DFT results

crystal; symmetry; theory; remark; maximum local magnetic moment [μB]; volume magnetization μ_0M [T]; energy of the lowest non-ferromagnetic order relative to the ferromagnetic state [meV per magnetic atom]
Sn2VO6; No. 60; r2SCAN+U+rVV10; the magnetic order is undecided; 0.81; 0.12; 0.0